Computed values

[r2SCAN meta-GGA] Sc5Rh2 (space group C2/c, #15) (remark: metallic, and in good metals electrons carry most of the heat): Pugh ratio (K/G) = 3.80, compressional wave velocity = 4.80 km s⁻¹, transverse sound velocity = 2.12 km s⁻¹, Debye velocity = 2.39 km s⁻¹, Debye temperature = 257 K, minimum lattice thermal conductivity κ_min = 0.66 W/m-K